DFT results

formula	space group	theory	remark	formation energy referenced to the P4/mmm phases of Mg₂NbPd₃ and Mg₂NbAu₃ [meV per atom]
Au₃Mg₄Nb₂Pd₃	I4/mmm	PBEsol	doubtful: the cell and its end members may not have kept one structure	1.279